{"compound": "Y2Sr2CP2", "space_group": "R-3m", "method": "DFT-r2SCAN", "largest atomic moment [μB]": 0.59, "magnetisation [T]": 0.00, "size of the spin polarisation at Fermi level [%]": 0.00, "lead of parallel spins over the best other order [meV per magnetic atom]": -8}
{"compound": "Ni2Cr2Se5", "space_group": "C2/m", "method": "r2SCAN+rVV10", "remark": "the magnetic order is undecided", "magnetic moment [μB per atom]": 0.33}
{"compound": "Co4Nb5Ge", "space_group": "C2/m", "method": "DFT-r2SCAN", "remark": "the magnetic order is undecided", "magnetic moment [μB per atom]": 0.33}
{"compound": "NiSrC", "space_group": "P4_2/mmc", "method": "DFT-r2SCAN", "density [g/cm³]": 4.91, "energy above competing phases [meV/atom]": 229, "cohesive energy [eV/atom]": 4.62, "states at Fermi level [per eV per atom]": 0.30}
{"compound": "ZnGa2O2", "space_group": "P21/m", "method": "DFT-r2SCAN", "volume [Å³ per atom]": 12.9}
{"compound": "AlZnFe6C2", "space_group": "R-3m", "method": "DFT-r2SCAN", "bulk modulus [GPa]": 162}
{"compound": "WCrO4", "space_group": "P-42_1m", "method": "r2SCAN+U", "largest atomic moment [μB]": 2.49, "magnetisation [T]": 0.73, "lead of parallel spins over the best other order [meV per magnetic atom]": 6}
{"compound": "(111)-oriented BiWNb6 surface", "space_group": "Pm-3", "method": "DFT-r2SCAN", "surface energy [J/m²]": 2.25}
{"compound": "GaMo3O6", "space_group": "P-1", "method": "DFT-r2SCAN", "density [g/cm³]": 5.38, "energy above competing phases [meV/atom]": 79, "cohesive energy [eV/atom]": 5.55}
{"compound": "SnMnBi2S6", "space_group": "P2_1", "method": "r2SCAN+rVV10", "volume [Å³ per atom]": 23.3}
{"compound": "Sn3AlMn2Si3", "space_group": "Cmmm", "method": "DFT-r2SCAN", "volume [Å³ per atom]": 18.1}
{"compound": "(011)-oriented TaBiCl8 surface", "space_group": "Pnma", "method": "r2SCAN+rVV10", "surface energy [J/m²]": 0.14}